{"formula": "Ag₃Zn₃Ga₂", "sg": "Amm2", "xc": "DFT-PBEsol", "calculated density [g/cm3]": 8.808, "average nearest-neighbor distance [angstrom]": 2.738, "unit cell dimension a [angstrom]": 4.616, "lattice parameter b [angstrom]": 5.659, "c [angstrom]": 9.514, "avg. NN distance at the Ag site (12 neighbors) [angstrom]": 2.805}
{"formula": "magnesium metasilicate (MgSiO₃)", "sg": "C2/m", "experiment": "MgSiO3 (enstatite, Pbca): density 3.2 g/cm³ (approximate value)", "xc": "DFT-PBEsol", "calculated density [g/cm3]": 3.639, "average nearest-neighbor distance [angstrom]": 1.778, "unit cell dimension a [angstrom]": 10.69, "lattice parameter b [angstrom]": 2.801, "c [angstrom]": 6.323, "lattice angle β of the conventional cell [°]": 104.7}
{"formula": "InGa₂AlS₆", "sg": "R3", "xc": "DFT-PBEsol", "calculated density [g/cm3]": 4.219, "average nearest-neighbor distance [angstrom]": 2.403, "unit cell dimension a [angstrom]": 6.215, "c [angstrom]": 16.72, "avg. NN distance at the S site (4 neighbors) [angstrom]": 2.488}
{"formula": "B1 lanthanum monotelluride", "experiment": "density 6.68 g/cm³ (cubic, theoretical density), a = 6.41 Å (rock-salt)", "xc": "DFT-PBEsol", "calculated density [g/cm3]": 6.790, "average nearest-neighbor distance [angstrom]": 3.194, "unit cell dimension a [angstrom]": 6.388, "avg. NN distance at the Te site (6 neighbors) [angstrom]": 3.194}
{"formula": "HgBe₂S₃", "sg": "P6₃mc", "xc": "DFT-PBE", "calculated density [g/cm3]": 4.844, "average nearest-neighbor distance [angstrom]": 2.164, "unit cell dimension a [angstrom]": 3.646, "c [angstrom]": 18.75, "avg. NN distance at the Be site (4 neighbors) [angstrom]": 2.174}
{"formula": "ScBN₂", "sg": "P6̄m2", "xc": "rev-vdW-DF2", "calculated density [g/cm3]": 3.184, "average nearest-neighbor distance [angstrom]": 1.854, "unit cell dimension a [angstrom]": 3.210, "c [angstrom]": 4.895, "avg. NN distance at the Sc site (3 neighbors) [angstrom]": 1.854}
{"formula": "Cs4F2ICl", "sg": "P4/mnc", "xc": "DFT-PBEsol", "calculated density [g/cm3]": 4.243, "average nearest-neighbor distance [angstrom]": 3.066, "unit cell dimension a [angstrom]": 8.412, "c [angstrom]": 8.097}
{"formula": "PtNiSi", "sg": "F-43m", "case": "-3% biaxial strain in the (110) plane", "xc": "DFT-PBEsol", "calculated density [g/cm3]": 11.69, "average nearest-neighbor distance [angstrom]": 2.309, "shortest Si–neighbor distance in the first coordination shell [angstrom]": 2.299, "longest Si–neighbour distance in the first coordination sphere [angstrom]": 2.408, "strain component in the direction normal to (110) [%]": 3.566}
{"formula": "Co2PtNi9", "sg": "P4/mmm", "xc": "DFT-PBE", "calculated density [g/cm3]": 10.27, "average nearest-neighbor distance [angstrom]": 2.479, "unit cell dimension a [angstrom]": 3.575, "c [angstrom]": 10.64, "avg. NN distance at the Co site (12 neighbors) [angstrom]": 2.495}
{"formula": "Cs₂PbCl₃I₃", "sg": "R3m", "xc": "DFT-PBEsol", "calculated density [g/cm3]": 4.537, "average nearest-neighbor distance [angstrom]": 2.971, "unit cell dimension a [angstrom]": 8.016, "c [angstrom]": 18.95, "avg. NN distance at the Pb site (3 neighbors) [angstrom]": 2.575}
{"formula": "cesium carbonate (Cs₂CO₃)", "sg": "P6₃/mcm", "experiment": "Cs2CO3 (monoclinic, P21/c): density 4.24 g/cm³ (298 K)", "xc": "DFT-r2SCAN", "calculated density [g/cm3]": 4.386, "average nearest-neighbor distance [angstrom]": 1.913, "unit cell dimension a [angstrom]": 6.110, "c [angstrom]": 7.630, "avg. NN distance at the Cs site (6 neighbors) [angstrom]": 3.134}
{"formula": "Bi3InGa2N6", "sg": "P3m1", "xc": "DFT-PBEsol", "calculated density [g/cm3]": 8.263, "average nearest-neighbor distance [angstrom]": 2.123, "unit cell dimension a [angstrom]": 3.430, "c [angstrom]": 19.04, "avg. NN distance at the Bi site (4 neighbors) [angstrom]": 2.362}